Calculated properties

Na5U3O12 (R-3), no spin / r²SCAN / calculated E_gap 0.0 eV